DFT results

strained cells' stresses (r²SCAN+rVV10) run on MgGa2SnAs4 (I-42m) finished: AMSET input longitudinal modulus = 108 GPa
strained cells' stresses (r²SCAN+rVV10) run on PtBa4P2 (I-42d, tetragonal), temperature: 600, bands: hse06, carriers: electrons, doping: 19 finished: AMSET input longitudinal modulus = 64 GPa
strained cells' stresses (r²SCAN+rVV10) run on MoW3Hg2Se6S2 (R-3m, rhombohedral) finished: AMSET input longitudinal modulus = 83 GPa
strained cells' stresses (r²SCAN+rVV10) run on Nb3Bi2Te5 (R3m, rhombohedral) finished: AMSET input longitudinal modulus = 184 GPa